Calculated properties

a-InGaZnO₄ (cooling rate 3 K/ps), O atom (bonded to 2 In and 1 Ga; to 2 In, 1 Ga and 1 Zn without the defect; 3.67 Å from the defect) at interstitial H (charge +1; as a hydroxyl; nearest metals Zn at 2.3 Å, Ga at 2.4 Å, In at 2.5 Å, In at 2.8 Å and Zn at 3.0 Å) | LAK on r2SCAN geometries (remark: such values missed their lab check; a learned potential made the glass; includes a lasting rearrangement of the glass) | quadrupole coupling C_Q of ¹⁷O: 4.77 MHz